intermediate in the aqueous cleavage of the Y-O bond of Y(OH)2(H2O)-OY(OH)2(H2O) (a cluster model of Y2O3) by HF with H3O⁺, 3 further explicit waters, etchant at 1 mol/L, its parts already together, a path on which the metal first binds the new group; at this point: with the bond whole and a new group other than water on the metal
functional: ωB97M-V/SMD//B3LYP-D4
WBI of the Y–O bond to the leaving group: 0.44
q_IAO(central Y): 1.50 e
charge of the departing O atom in the intrinsic atomic orbital basis: -0.84 e
Y-F Wiberg bond order (new bond): 0.61